Computed values

Calculations on CrIr₄Ga₃ (P4/mmm) with r2SCAN meta-GGA yield a Cr 3d partial density of states at the Fermi level per eV per Cr atom of 0.67, an Ir 5d partial density of states at the Fermi level per eV per Ir atom of 0.29, a Ga 4s partial density of states at the Fermi level per eV per Ga atom of 0.004 and a Ga 4p partial density of states at the Fermi level per eV per Ga atom of 0.043.

With r2SCAN meta-GGA, we obtain for Hf₂CoIr (P4/mmm) a Hf 5d partial density of states at the Fermi level per eV per Hf atom of 0.46, a Co 3d partial density of states at the Fermi level per eV per Co atom of 0.15 and an Ir 5d partial density of states at the Fermi level per eV per Ir atom of 0.52.

With r2SCAN meta-GGA, we obtain for Ta4GaP (P4/mcc) a Ta 5d partial density of states at the Fermi level per eV per Ta atom of 0.61, a Ga 4s partial density of states at the Fermi level per eV per Ga atom of 0.006, a Ga 4p partial density of states at the Fermi level per eV per Ga atom of 0.080 and a P 3p partial density of states at the Fermi level per eV per P atom of 0.045.

With r2SCAN meta-GGA, we obtain for ScMg₂Zr₂ (I4/mmm) a Sc 3d partial density of states at the Fermi level per eV per Sc atom of 0.75 and a Zr 4d partial density of states at the Fermi level per eV per Zr atom of 1.48.

With r2SCAN meta-GGA, we obtain for Si₃C (P4̄m2) a Si 3p partial density of states at the Fermi level per eV per Si atom of 0.070 and a C 2p partial density of states at the Fermi level per eV per C atom of 0.031.

With r2SCAN meta-GGA, we obtain for YTi₆Sn₄ (R3̄m) an Y 4d partial density of states at the Fermi level per eV per Y atom of 0.62, a Ti 3d partial density of states at the Fermi level per eV per Ti atom of 0.90, a Sn 5s partial density of states at the Fermi level per eV per Sn atom of 0.010 and a Sn 5p partial density of states at the Fermi level per eV per Sn atom of 0.13.

Calculations on RhIr₃ (Cmmm) with r2SCAN meta-GGA yield a Rh 4d partial density of states at the Fermi level per eV per Rh atom of 1.00 and an Ir 5d partial density of states at the Fermi level per eV per Ir atom of 0.89.

Calculations on HfNi15Al4 (P4/mmm) with r2SCAN meta-GGA yield a Hf 5d partial density of states at the Fermi level per eV per Hf atom of 0.17, a Ni 3d partial density of states at the Fermi level per eV per Ni atom of 0.61 and an Al 3p partial density of states at the Fermi level per eV per Al atom of 0.12.